Calculated properties

HSE gives the AsGaIn2Sb2 (010) surface (Imm2) (slab thickness = 20.2 Å) a valence band maximum below the vacuum level of 4.89 eV.
rVV10 predicts that a sheet of molysite (ferric chloride) (3-layer slab) (remark: not the ground state) has a valence band maximum below the vacuum level of 7.26 eV.